At the ωB97X-D3(BJ) level, the gas-phase abstraction NbH3Cp2 + Cl → NbH2Cp2 + HCl shows a S(products) − S(reactants) at 298 K and 1 bar of 30.8 J/(mol K) and a change in zero-point energy on reaction of -8.1 kJ mol⁻¹.

At the ωB97X-D3(BJ) level, the gas-phase abstraction Pt(CH3)3Cp + O → Pt(CH2)(CH3)2Cp + OH shows a S(products) − S(reactants) at 298 K and 1 bar of 29.8 J/(mol K) and a change in zero-point energy on reaction of -14.8 kJ mol⁻¹.

According to ωB97X-D3(BJ), Mo(C$_6$H$_6$)(CO)$_2$ + CH$_4$ → MoH(C$_6$H$_6$)(CH$_3$)(CO)$_2$ (gas phase, oxidative addition) (remark: the path may end in a higher isomer of the product) has a S(products) − S(reactants) at 298 K and 1 bar of -136.9 J/(mol K) and a change in zero-point energy on reaction of 0.4 kJ mol⁻¹.

At the ωB97X-D3(BJ) level, Sc(N(CH$_3$)$_2$)3(g) + HBr(g) → Sc(N(CH$_3$)$_2$)2Br(g) + HN(CH$_3$)$_2$(g) shows a S(products) − S(reactants) at 298 K and 1 bar of 26.7 J/(mol K) and a change in zero-point energy on reaction of 17.6 kJ mol⁻¹.

According to ωB97X-D3(BJ), the vapor-phase ligand metathesis of Pt(CH$_3$)$_2$F$_4$ with Al(CH$_3$)$_3$ giving Pt(CH$_3$)$_3$F$_3$ and Al(CH$_3$)$_2$F (remark: a species has a lower, rearranged form) has a S(products) − S(reactants) at 298 K and 1 bar of 1.6 J/(mol K) and a change in zero-point energy on reaction of 10.2 kJ mol⁻¹.

At the ωB97X-D3(BJ) level, the gas-phase oxidative addition Pt(CH2CHCH2)2 + CH3CH2I → Pt(CH2CHCH2)2(C2H5)I shows a S(products) − S(reactants) at 298 K and 1 bar of -178.7 J/(mol K) and a change in zero-point energy on reaction of 8.7 kJ mol⁻¹.

At the ωB97X-D3(BJ) level, the gas-phase protolysis Zr(CH3O)2Cl2 + CH3OH → Zr(CH3O)3Cl + HCl shows a S(products) − S(reactants) at 298 K and 1 bar of -13.6 J/(mol K) and a change in zero-point energy on reaction of -12.0 kJ mol⁻¹.

According to ωB97X-D3(BJ), the homogeneous gas-phase protolytic reaction between TaCl$_5$ and PH$_3$ producing Ta(PH$_2$)Cl$_4$ and HCl has a S(products) − S(reactants) at 298 K and 1 bar of 5.9 J/(mol K) and a change in zero-point energy on reaction of -1.1 kJ mol⁻¹.

According to ωB97X-D3(BJ), the gas-phase protolysis MnCp2 + CH3CH2OH → Mn(CH3CH2O)Cp + CpH (remark: a ground state's spin is unsure) has a S(products) − S(reactants) at 298 K and 1 bar of 24.6 J/(mol K) and a change in zero-point energy on reaction of -1.3 kJ mol⁻¹.

At the ωB97X-D3(BJ) level, the gas-phase abstraction WOF4 + SiCl3 → WOF3 + SiCl3F shows a S(products) − S(reactants) at 298 K and 1 bar of 21.4 J/(mol K) and a change in zero-point energy on reaction of -0.5 kJ mol⁻¹.

According to ωB97X-D3(BJ), the homogeneous gas-phase protolytic reaction between Ti(CH$_3$O)I$_3$ and CH$_3$OH producing Ti(CH$_3$O)$_2$I$_2$ and HI has a S(products) − S(reactants) at 298 K and 1 bar of -1.6 J/(mol K) and a change in zero-point energy on reaction of -12.7 kJ mol⁻¹.

According to ωB97X-D3(BJ), the vapor-phase ligand metathesis of RuHCl(CO)$_3$ with SiH$_4$ giving RuH$_2$(CO)$_3$ and SiH$_3$Cl has a S(products) − S(reactants) at 298 K and 1 bar of 15.4 J/(mol K) and a change in zero-point energy on reaction of 1.6 kJ mol⁻¹.

According to ωB97X-D3(BJ), the gas-phase ligand exchange Co(Me-amd)2 + AlH3 → CoH(Me-amd) + AlH2(Me-amd) (Me-amd: N,N'-dimethylacetamidinate) has a S(products) − S(reactants) at 298 K and 1 bar of 44.7 J/(mol K) and a change in zero-point energy on reaction of 3.3 kJ mol⁻¹.

According to ωB97X-D3(BJ), the homogeneous gas-phase protolytic reaction between Ga(C$_2$H$_5$)$_2$F and HF producing Ga(C$_2$H$_5$)F$_2$ and C$_2$H$_6$ has a S(products) − S(reactants) at 298 K and 1 bar of 10.4 J/(mol K) and a change in zero-point energy on reaction of 8.0 kJ mol⁻¹.

At the ωB97X-D3(BJ) level, the gas-phase oxidative addition RuCl2(CO)2 + N2H4 → Ru(NH2)2Cl2(CO)2 shows a S(products) − S(reactants) at 298 K and 1 bar of -172.0 J/(mol K) and a change in zero-point energy on reaction of 1.3 kJ mol⁻¹.

According to ωB97X-D3(BJ), the gas-phase protolysis Mo((CH3)3CN)2(N(CH3)2)2 + CH3OH → Mo((CH3)3CN)2(N(CH3)2)(CH3O) + HN(CH3)2 has a S(products) − S(reactants) at 298 K and 1 bar of 4.7 J/(mol K) and a change in zero-point energy on reaction of 3.8 kJ mol⁻¹.

At the ωB97X-D3(BJ) level, the gas-phase ligand exchange Ta(N(CH3)2)5 + BH3 → TaH(N(CH3)2)4 + BH2N(CH3)2 shows a S(products) − S(reactants) at 298 K and 1 bar of 38.0 J/(mol K) and a change in zero-point energy on reaction of 8.8 kJ mol⁻¹.

According to ωB97X-D3(BJ), the homogeneous gas-phase protolytic reaction between SiCl$_3$I and HI producing SiCl$_2$I$_2$ and HCl has a S(products) − S(reactants) at 298 K and 1 bar of 1.6 J/(mol K) and a change in zero-point energy on reaction of 1.6 kJ mol⁻¹.

At the ωB97X-D3(BJ) level, the homogeneous gas-phase protolytic reaction between AlCl2F and HCl producing AlCl3 and HF shows a S(products) − S(reactants) at 298 K and 1 bar of -10.7 J/(mol K) and a change in zero-point energy on reaction of 4.1 kJ mol⁻¹.